| formula | space group | theory | a-axis length [Å] | lattice parameter c [Å] | ρ_calc [g/cm3] | average nearest-neighbor distance [Å] | minimum distance from As to its nearest neighbors [Å] | first-shell As bond distance (max.) [Å] |
|---|---|---|---|---|---|---|---|---|
| CuAu-ordered Ga0.5Al0.5As | P-4m2 | PBEsol | 4.011 | 5.660 | 4.496 | 2.454 | 2.453 | 2.456 |